DFT results

Within DFT (PBEsol), randomly placed In atoms on Ru sites in cubic AlRu [No. 221] (2.8 per 100 lattice sites, or 6% of the Ru sites) is found to have a typical spacing from one indium atom to the closest other indium atom of 4.74 Å, a typical nearest-neighbor distance from In to Ru of 2.84 Å, a typical nearest-neighbor distance from In to Al of 2.73 Å, a typical spacing from one ruthenium atom to the closest other ruthenium atom of 2.96 Å, a typical nearest-neighbor distance from Ru to Al of 2.53 Å and a typical spacing from one aluminum atom to the closest other aluminum atom of 2.86 Å.
the aqueous cleavage of the Si-N bond of Si(NH2)(OH)2-NHSiH3 (a cluster model of silicon nitride) by HO2⁻ (keeping its O-O bond) (3 further explicit waters, etchant at 1 mol/L, associative path) was studied in ωB97M-V/SMD//B3LYP-D4 (remark: this method missed its lab check), where its Gibbs free energy of the reactant complex relative to the separated reactants at 25 °C equals 0.9 kJ mol⁻¹, its Gibbs free energy of the first transition state (Si-O bond formation) relative to the separated reactants at 25 °C equals 28.5 kJ mol⁻¹, its free-energy difference at 25 °C (first intermediate, an adduct, minus separated reactants) equals 12.5 kJ mol⁻¹, its Gibbs energy ΔG of transition state 2 (transfer of hydrogen) relative to the infinitely separated reactants at 25 °C equals 39.1 kJ mol⁻¹, its ΔG(separated reactants → adduct Int2) at 25 °C equals 27.5 kJ mol⁻¹ and its Gibbs free energy of TS3 (Si-N bond cleavage) relative to the separated reactants at 25 °C equals 28.1 kJ mol⁻¹.
Within DD-PBE0 on r2SCAN+rVV10 geometries, the 8-formula-unit perovskite BaZrO3 cell containing 1 Sc in place of Zr and 1 H on interstitial sites (lowest arrangement found, stress-free, space group Pm) (remark: not checked against measurements) is found to have a calculated band gap of 5.02 eV.
Within optB88-vdW//rev-vdW-DF2, N2 adsorbate on D0₂₃-type ZrAl3(110), Al termination (remark: the same calculation in rev-vdW-DF2 missed its lab check) is found to have an E_ad (negative = bound) of -0.80 eV and a formation energy (reference species: NH3(g), H2(g)) of 0.75 eV.
Within DD-RSH-CAM, a potassium-for-gallium substitution in α-Ga2O3 [No. 167] is found to have a closest potassium–oxygen distance, charge state +1 of 2.24 Å, a K displacement from the ideal lattice site, charge state +1 of 0.47 Å, a closest potassium–oxygen distance, charge state 0 of 2.24 Å, a K displacement from the ideal lattice site, charge state 0 of 0.49 Å, a closest potassium–oxygen distance, charge state -1 of 2.21 Å and a K displacement from the ideal lattice site, charge state -1 of 0.47 Å.
Within r2SCAN on r2SCAN+rVV10 geometries, an unsupported 6-cation-layer (100) slab cleaved from ferroelectric o-ZrO2 (Pca21) (polar axis c, 1×2 cell, bare, doped with 2 Lu for Zr and 1 O vacancy per 51 Å² cell, dopants in the second cation layer) (remark: not checked against measurements; the doped film is only metastable) is found to have a Lu substitution energy, bixbyite-structure Lu2O3 consumed and monoclinic ZrO2 produced of 0.496 eV per Lu and an E_vac offset change vs. undoped film (dopant-side face − far face) of -0.34 eV.
the reaction Ta((CH3)3CN)(N(CH3)2)3(NH3)* → Ta((CH3)3CN)(HN(CH3)2)(N(CH3)2)2(NH2)* on N-terminated ε-TaN(10-11) was studied in harmonic transition-state theory on r2SCAN+rVV10//rev-vdW-DF2 (remark: the same calculation in rev-vdW-DF2 missed its lab check on barriers; further bonds break past the saddle), where its log10 of the reverse rate constant in s⁻¹ at 300 °C equals 0.6.
Within optB88-vdW//rev-vdW-DF2, CH3CH(CH3)OH* → CH3C(CH3)OH* + H* on Mo(110) already carrying 2.9 × 10¹⁴ (CH3)3CN/cm² (1.75 nm² cell) (remark: the same calculation in rev-vdW-DF2 missed its lab check on clean surfaces' barriers) is found to have a forward activation barrier from the adsorbed reactant of 1.41 eV and a transition-state energy relative to the gas-phase reactant of 0.80 eV.
Within r2SCAN+rVV10//rev-vdW-DF2, Co(CO)3(NO) adsorbed on the Co-precovered (17.6 nm⁻²), Al/Co-terminated (110) surface of CoAl (0.91 nm² cell) (remark: the same calculation in rev-vdW-DF2 missed its lab check on clean surfaces; the energy of spin polarization is rev-vdW-DF2's; it may split as it lands; the slab's lower magnetic state isn't used) is found to have an E_ad (negative = bound) of -5.42 eV.
Within r2SCAN+rVV10, a single Zr adatom at an A step (with a square microfacet) of Ag(111) (remark: the adatom is metastable, as it's lower once it enters or rearranges the surface; functionals disagree on its spin) is found to have a step-foot site energy referenced to the terrace of -0.874 eV.
(Sr, Hf) co-substituted perovskite CaTiO3 (1 Sr on Ca sites and 1 Hf on Ti sites per 8 formula units) (one quasi-random cell, stress-free, space group P1, pseudocubic axes a ≤ b ≤ c) was studied in PBEsol on r2SCAN+rVV10 geometries (remark: not checked against measurements), where its mean Born dynamical charge of titanium in the a direction equals 6.79 e, its average Z*_bb(Ti) equals 6.57 e, its average c-axis Born charge of titanium equals 6.62 e, its mean Born dynamical charge of hafnium in the a direction equals 6.30 e, its average Z*_bb(Hf) equals 6.27 e and its average c-axis Born charge of hafnium equals 6.38 e.
Within PBEsol ΔSCF on r2SCAN+rVV10 geometries, a surface Si atom (bonded to 3 Co and Si, and to O of the adsorbate; 0.6 Å above the adsorbate-free surface's top heavy atom) beside intact adsorbed RuO4 on bare CoSi2(111), ending in a Si-Co-Si trilayer (coverage 0.91 per nm²) (remark: its lab check passed, but had no case like this; partly dissociated, with a bond stretched by over 18%; may be in another magnetic state; at best metastable, as a reacted form is lower; a bond of the surface opens) is found to have a Si 2p3/2 core-level binding energy relative to E_F (calibrated against one experimental peak) of 99.31 eV and a Si 2p3/2 CLS relative to the substrate component of -0.26 eV.
Within HISS + transition-state theory with r2SCAN prefactors, oxygen vacancy in amorphous mixed Ga–Zn oxide, metal ratio Ga:Zn = 2:1 (168-atom sample no. 2) (remark: a learned potential made the glass; not checked against measurements) is found to have a log10 D_eff [cm²/s] (T = 100 °C, E_F = CBM, trapping at q = 0) of -39.8.
The band of the O-H stretch of weakly hydrogen-bonded OH bonded to Si (the 3rd highest in wavenumber of 3 such; one mode per cell) at the reacting site after the step O-H* + HfI4 → O-HfI3* + HI on (101) surface of α-cristobalite SiO2 with 4.9 Q³ silanols/nm² (1.6 nm² cell) was studied in r2SCAN+rVV10 (remark: not checked against measurements; the product may have lower forms), where its I_IR per cell (E ⊥ surface) equals 120 km/mol.
An O atom (bonded to 1 In and 3 Zn; 2.55 Å from the defect) at interstitial H (charge -1; as H on metal; nearest metals Zn at 1.6 Å, In at 1.8 Å, Zn at 2.3 Å, Zn at 3.3 Å and In at 3.4 Å) in a-In-Zn-O (cation ratio In:Zn = 1:2) was studied in DFT (r2SCAN) (remark: such values missed their lab check; a learned potential made the glass; usually not the lowest form at this charge), where its C_Q (e²qQ/h) of ¹⁷O equals -1.63 MHz and its asymmetry parameter of the nuclear quadrupole interaction equals 0.57.
Within DFT (PBEsol), Ta diffusion along the [1-210] symmetric tilt boundary with a (10-12) boundary plane in hcp Ru (remark: the same calculation in r2SCAN missed its lab check) is found to have an E_seg relative to the most stable bulk Ru site (negative = bound) of -0.56 eV.
an adlayer of vtms on Al/Cu-terminated θ-CuAl2(101) (1.88 nm² cell, vtms: vinyltrimethylsilane, SiC5H12) was studied in r2SCAN+rVV10//rev-vdW-DF2 (remark: not checked against measurements), where its integral adsorption energy per adsorbate at 0.5 nm⁻² (negative if bound) equals -0.97 eV, its integral adsorption energy per adsorbate at 1.1 nm⁻² (negative if bound) equals -1.01 eV, its integral adsorption energy per adsorbate at 1.6 nm⁻² (negative if bound) equals -0.99 eV, its integral adsorption energy per adsorbate at 2.1 nm⁻² (negative if bound) equals -1.05 eV and its integral adsorption energy per adsorbate at 2.7 nm⁻² (negative if bound) equals -0.91 eV.
An aluminum–fluorine defect pair (Al_Si–F_O) in orthorhombic Si2N2O [No. 36] (charge 0, C1 symmetry, atom: the defect's Al, with 3 N and 1 F as neighbours) was studied in DFT (r2SCAN), where its single-atom spring constant k_max along the stiffest direction with all other atoms clamped equals 33.9 eV/Å², its intermediate principal value of the onsite force-constant tensor Φ_ii (all other atoms clamped) equals 31.2 eV/Å² and its on-site force constant along the softest direction (all other atoms fixed) equals 15.9 eV/Å².
Within DD-PBE0 on HSE06 geometries, C on O's site next to Ga on Zr's site in monoclinic ZrO2 [P21/c] (charge +2, spin 1/2, on the O site with 3 Zr at a mean 2.09 Å, about C1 symmetry, nucleus: Zr with 6 O at 2.02 to 2.28 Å and 1 C at 2.68 Å, 2.68 Å from the atom with the most spin) (remark: the isotropic part lacks core polarization) is found to have a b(⁹¹Zr) (axial hf coupling, A∥ = a + 2b) of -8.36 MHz.
Within r2SCAN with semicore states, an O atom (bonded to 1 In and 2 Zn at 1.90 to 2.07 Å) in amorphous In-Ga-Zn oxide (In:Ga:Zn = 4:1:1) (defect-free, quenched sample 6) (remark: such values missed their lab check; a learned potential made the glass) is found to have a C_Q (e²qQ/h) of ¹⁷O of 5.10 MHz.
Within DD-PBE0 on HSE06 geometries, a hafnium–hafnium defect pair (Hf_Al–Hf_Al) in AlN (charge -1, spin 1/2, about Cs symmetry, nucleus: Al with 4 N at 1.85 to 1.91 Å, 3.34 Å from the atom with the most spin, mean of 2 alike) is found to have a local spin population from Voronoi analysis of 0.003 electrons.
Within DFT (r2SCAN), an O atom (bonded to 4 In; 3.09 Å from the defect) (the lower in shift of 2 such) at an O vacancy holding two H (charge +2; as one H on metal and a hydroxyl; the missing O was bonded to 2 In and 1 Ga; nearest metals Ga at 1.8 Å, In at 2.0 Å, In at 2.3 Å, In at 3.2 Å and In at 3.5 Å) in amorphous In-Ga-Zn oxide (In:Ga:Zn = 10:1:1) (remark: not checked against measurements; a learned potential made the glass; without the cell's charged background, about 0.2 eV higher per unit of positive charge; with the core hole its sign may differ) is found to have an O 1s binding energy shift without final-state effects, relative to the O average in the defect-free film of 0.53 eV and a ΔE_B(O 1s, initial state) with respect to the same site in the defect-free cell of 0.01 eV.
Within RPBE on r2SCAN geometries, the recoil ejection of Ge from the surface of clean Si0.5Ge0.5(100)-p(2×2) surface with buckled dimers (kick along the outward normal to the Ge atom, which has 3 Ge-Si bonds to the surface and lies 0.05 Å below the highest atom, 1.22 nm² cell at 0 K) (remark: not checked against measurements) is found to have a single-point removal energy of neutral Ge with no geometry optimization of 5.14 eV.
Dissolved Os in cubic TaC [No. 225] (rich limits set by the pure elements or spontaneous vacancies, ignoring other compounds) was studied in optB86b-vdW on r2SCAN geometries (remark: not checked against measurements), where its activation energy for interstitial diffusion at equilibrium under Ta-rich conditions, referenced to the most stable site equals 8.27 eV and its activation energy for interstitial diffusion at equilibrium under C-rich conditions, referenced to the most stable site equals 8.87 eV.